Task: estimate the HSE06 hybrid DFT result for Pb₇SnSe₈ (Fm-3m, no. 225) (under biaxial strain of +0.5% in the (001) plane).
Answer: mass per unit volume 7.781 g/cm³, mean NN distance 3.066 Å, min. Se–1NN distance 3.042 Å, maximum first-shell Se–neighbour separation r_max 3.122 Å and out-of-plane strain ε⊥ for the (001) orientation -0.098 %

Task: estimate the DFT (PBEsol) result for CrTi₅MoN₇ (R3m, no. 160).
Answer: mass per unit volume 6.228 g/cm³, mean NN distance 2.084 Å, cell length a 2.965 Å, c-axis lattice parameter 50.99 Å and mean Mo-site bond distance (CN = 6) 2.156 Å

Q: What does r2SCAN meta-GGA give for TaPt₃ (Pm-3m, no. 221) (under biaxial strain of -1% in the (110) plane)?
A: The mass per unit volume is 20.38 g/cm³, the mean NN distance is 2.783 Å, the min. Ta–1NN distance is 2.783 Å, the maximum first-shell Ta–neighbour separation r_max is 2.851 Å and the out-of-plane strain ε⊥ for the (110) orientation is 1.450 %.

Q: What does DFT (PBEsol) give for 2H-InAgO₂?
A: The mass per unit volume is 7.213 g/cm³, the mean NN distance is 2.090 Å, the cell length a is 3.286 Å, the c-axis lattice parameter is 12.54 Å and the mean In-site bond distance (CN = 6) is 2.181 Å.

Q: What does r2SCAN meta-GGA give for InGa₃NSb₃ (P3m1, no. 156)?
A: The mass per unit volume is 5.637 g/cm³, the mean NN distance is 2.436 Å, the cell length a is 4.160 Å, the c-axis lattice parameter is 13.83 Å and the mean N-site bond distance (CN = 4) is 2.310 Å.

When LiBeP (anti-PbFCl type, P4/nmm) is measured, the density is 1.98 g/cm³.
Q: What does r2SCAN meta-GGA give for LiBeP (P6₃/mmc, no. 194)?
A: The mass per unit volume is 1.850 g/cm³, the mean NN distance is 2.325 Å, the cell length a is 3.619 Å and the mean Li-site bond distance (CN = 12) is 2.795 Å.

Task: estimate the r2SCAN meta-GGA result for BaSrCu₃O₅ (C2/m, no. 12) (C2/m ordering, 100% unlike pairs).
Answer: mass per unit volume 5.824 g/cm³, mean NN distance 2.063 Å, cell length a 7.888 Å, lattice parameter b 7.350 Å, c-axis lattice parameter 9.947 Å and β (conventional cell) 101.4 degrees

Experiment gives Cu2ZnGeS4 (orthorhombic wurtz-stannite, Pmn21) a density of 4.35 g/cm³ (calculated from X-ray cell).
Q: What does DFT (PBEsol) give for copper zinc germanium sulfide (Cu₂ZnGeS₄) (Aem2, no. 39)?
A: The mass per unit volume is 4.480 g/cm³, the mean NN distance is 2.261 Å, the cell length a is 7.456 Å, the lattice parameter b is 7.463 Å and the c-axis lattice parameter is 10.48 Å.

Task: estimate the HSE06 hybrid DFT result for GaTaO4 (P21212).
Answer: mass per unit volume 8.073 g/cm³ and mean NN distance 1.938 Å

Experiment gives TiNi (phase not stated) a density of 6450 kg/m³.
Q: What does r2SCAN meta-GGA give for nitinol (TiNi) (R-3m, no. 166)?
A: The mass per unit volume is 6.402 g/cm³, the mean NN distance is 2.538 Å, the cell length a is 2.888 Å, the c-axis lattice parameter is 11.48 Å and the minimum pair distance r_min around Ni sites is 2.538 Å.

Q: What does r2SCAN meta-GGA give for Mg₂ZnAl (P4mm, no. 99)?
A: The mass per unit volume is 3.186 g/cm³, the mean NN distance is 2.820 Å, the cell length a is 3.007 Å, the c-axis lattice parameter is 8.125 Å and the minimum pair distance r_min around Zn sites is 2.710 Å.

Task: estimate the DFT (PBEsol) result for Co3Pd2Ge3 (P3m1).
Answer: mass per unit volume 9.552 g/cm³, mean NN distance 2.434 Å, cell length a 2.845 Å, c-axis lattice parameter 15.07 Å and mean Ge-site bond distance (CN = 12) 2.656 Å

Task: estimate the r2SCAN meta-GGA result for MgHg4S2Se3 (R3m).
Answer: mass per unit volume 6.810 g/cm³, mean NN distance 2.591 Å, cell length a 4.267 Å, c-axis lattice parameter 52.32 Å and mean Hg-site bond distance (CN = 4) 2.635 Å

Task: estimate the r2SCAN meta-GGA result for Nb₃Zr₃VBi₂ (P-62m, no. 189).
Answer: mass per unit volume 9.004 g/cm³, mean NN distance 2.821 Å, cell length a 7.777 Å, c-axis lattice parameter 3.596 Å and mean Nb-site bond distance (CN = 2) 2.598 Å

Q: What does DFT (PBEsol) give for LaN₂ (Fm-3m, no. 225)?
A: The mass per unit volume is 5.823 g/cm³, the mean NN distance is 2.491 Å, the cell length a is 5.753 Å and the mean La-site bond distance (CN = 8) is 2.491 Å.

Task: estimate the HSE06 hybrid DFT result for KBiSn₂O₆ (R3, no. 146).
Answer: mass per unit volume 7.155 g/cm³, mean NN distance 2.129 Å, cell length a 5.733 Å, c-axis lattice parameter 14.22 Å and average first-shell bond length around the Sn site 2.056 Å

Q: What does r2SCAN meta-GGA give for Rh₅GaAs (P4/mmm, no. 123)?
A: The mass per unit volume is 10.71 g/cm³, the mean NN distance is 2.518 Å, the cell length a is 4.009 Å, the c-axis lattice parameter is 6.361 Å and the average first-shell bond length around the Rh site is 2.698 Å.

Task: estimate the r2SCAN meta-GGA result for ScCrO4 (Cmcm).
Answer: mass per unit volume 3.427 g/cm³, mean NN distance 1.765 Å, cell length a 5.652 Å, lattice parameter b 8.392 Å, c-axis lattice parameter 6.578 Å and minimum pair distance r_min around Cr sites 1.668 Å

Q: What does DFT (PBEsol) give for LiCd2AlTe4 (I-42m)?
A: The mass per unit volume is 5.014 g/cm³, the mean NN distance is 2.687 Å, the cell length a is 6.428 Å, the c-axis lattice parameter is 12.33 Å and the mean Li-site bond distance (CN = 4) is 2.744 Å.

Task: estimate the r2SCAN meta-GGA result for CaSn₂S₃ (P-3m1, no. 164).
Answer: mass per unit volume 4.226 g/cm³, mean NN distance 2.886 Å, cell length a 4.095 Å, c-axis lattice parameter 10.11 Å and mean S-site bond distance (CN = 6) 2.904 Å

Q: What does r2SCAN meta-GGA give for TiMoPbC (P6₃mc, no. 186)?
A: The mass per unit volume is 9.686 g/cm³, the mean NN distance is 2.351 Å, the cell length a is 3.259 Å, the c-axis lattice parameter is 13.54 Å and the mean Pb-site bond distance (CN = 12) is 3.143 Å.

Q: What does HSE06+D3 give for C₂H₆IBi (Pbca, no. 61)?
A: The mass per unit volume is 3.862 g/cm³, the mean NN distance is 1.402 Å, the cell length a is 6.731 Å, the lattice parameter b is 10.62 Å, the c-axis lattice parameter is 17.60 Å and the mean Bi-site bond distance (CN = 2) is 2.248 Å.

Task: estimate the r2SCAN meta-GGA result for ScAgNiGa (P-3m1).
Answer: mass per unit volume 7.093 g/cm³, mean NN distance 2.539 Å, cell length a 4.239 Å, c-axis lattice parameter 8.463 Å and minimum pair distance r_min around Ag sites 2.588 Å

Task: estimate the r2SCAN meta-GGA result for Mg₂NbN₃ (C2/c, no. 15).
Answer: mass per unit volume 4.144 g/cm³, mean NN distance 2.007 Å, cell length a 9.485 Å, lattice parameter b 6.153 Å, c-axis lattice parameter 5.701 Å and β (conventional cell) 117.8 degrees